Computed values

Task: estimate the r²SCAN+rVV10 result for a shorted capacitor of wurtzite Al0.67Sc0.33N (0001) between Ti-ended TiN(111) electrodes (8 cation planes thick, ordered alloy with zigzag chains of the rarer cation, rock-salt TiN strained to fit the film, abrupt single-domain model, with Hf in place of all the outermost cations at its top interface, polarized away from the top interface, at the interface that the polarization points toward) (remark: not checked against measurements; the electrode is strained by up to 5.6%).
Answer: number of contacts from film Sc to electrode Ti, normalized by interface area 25.3 per nm², min. contact length (film Sc to electrode Ti) 2.78 Å, mean separation of film Sc and electrode Ti atoms in contact across the interface 3.69 Å, number of contacts from film Al to electrode Ti, normalized by interface area 21.7 per nm², min. contact length (film Al to electrode Ti) 3.01 Å and mean separation of film Al and electrode Ti atoms in contact across the interface 3.03 Å